At the PET-OMat-S (machine-learned potential) level, Pd₄Co₄Si₃Ge (#107) shows an E_form of -0.5 eV per atom. At the WC level, KScSSe (#160) (remark: doubtful: it includes the strain energy of another functional's geometry) shows an E_form of -1.7 eV per atom. At the MACE-MPA-0 (machine-learned potential) level, FePt2Ni6 (C2/m) shows an E_form of -0.1 eV per atom. At the PBEsol level, Mn₄GaGe₃ (#146) shows an E_form of -0.2 eV per atom.